Calculated properties

Task: estimate the HISS result for LaAl3 [Pm-3m].
Answer: calculated band gap 0.00 eV